With HSE06, we obtain for interstitial Si near the interface of HfO2/SiO2 on Si(001) (2.6 Å into the amorphous SiO2 from interface 1, the upper (001) face of Si against SiO2, bonded to 2 O at charge +2, bonded to 1 O + 2 Si at charge -2) (remark: one site in one model; includes a wider rearrangement of the stack; the defect moves or rebonds away from this site; its depth differs with its charge; this method missed its lab check) an effective electron correlation energy, U_eff, of the defect in charge state +1 of -0.12 eV.
Calculations on a Zn atom (bonded to 4 O at 1.89 to 2.01 Å) in gallium zinc oxide (amorphous, 1 Ga per 1 Zn) (quenched structure 4, no defects) with r2SCAN (remark: such values missed their lab check; a learned potential made the glass) yield a ⁶⁷Zn C_Q of -18.1 MHz and an asymmetry parameter η of the electric field gradient tensor of 0.41.